uncovered (111) face of rhodium, surface Rh atom (bonded to H and 9 Rh; level with the adsorbate-free surface's top heavy atom; one of 3 alike) beside the adsorbed product of the step H2O → OH* + H* (H2O dissociates at a bond to H), adsorbed at a surface density of 1.01 × 10¹⁴ per cm² / RPBE ΔSCF on r²SCAN+rVV10 geometries (remark: the product may have lower forms) / binding energy of the Rh 3d5/2 photoemission line (zero at the Fermi level, calibrated using one measured line): 306.81 eV / ΔBE(Rh 3d5/2) vs. the substrate peak: -0.41 eV